DFT results

| Formula | Symmetry | Case | Method | Surface energy [J/m2] |
|---|---|---|---|---|
| V6InGa | Pm-3 | (211) surface | r²SCAN | 2.06 |